Calculated properties

formula & case & functional & remark & initial-state O 1s binding-energy shift (relative to its element's mean in the defect-free film) [eV] & initial-state O 1s binding-energy shift (relative to the same atom without the defect) [eV] \\
\hline
melt-quenched amorphous InGaZnO$_4$ (quench rate 3 K/ps) & O atom (bonded to 1 In, 1 Ga and 1 Zn; 3.06 Å from the defect) at interstitial H (charge -1; as a hydroxyl; nearest metals Zn at 2.3 Å, Ga at 2.3 Å, In at 2.5 Å, Ga at 2.8 Å and In at 2.8 Å) & r²SCAN & not checked against measurements; a learned potential made the glass; it may ionize in a larger cell; metals trap two of the electrons, and in HSE06 such forms are almost never as stable as charge +1; without the cell's charged background, about 0.2 eV higher per unit of positive charge; with the core hole its sign may differ & -0.28 & -0.04 \\